Calculated properties

## LiNbO3 [C2/m]
WC results
remark: doubtful: it includes the strain energy of another functional's geometry
total energy with respect to the R3̄c structure: 19.19 meV atom⁻¹